Simulation summary

Formula	Case	Theory	Remark	C_Q(¹⁷O) [MHz]
InGaZnO4 with an amorphous structure	O atom (bonded to 1 In, 1 Ga and 1 Zn at 1.84 to 2.16 Å), pristine, quenched model 3	r2SCAN with semicore states	such values missed their lab check; a learned potential made the glass	5.50